Computed values

Task: estimate the r2SCAN result for an O atom (bonded to 2 In, 1 Ga and 1 Zn; 3.87 Å from the defect) at interstitial H (charge +1; as a hydroxyl; nearest metals Zn at 2.5 Å, In at 2.6 Å, Ga at 3.0 Å, In at 3.0 Å and In at 3.2 Å) in am-InGaZnO4 (remark: such values missed their lab check; a learned potential made the glass; includes a lasting rearrangement of the glass).
Answer: nuclear quadrupole coupling constant C_Q of ¹⁷O -3.06 MHz and asymmetry parameter of the nuclear quadrupole interaction 0.56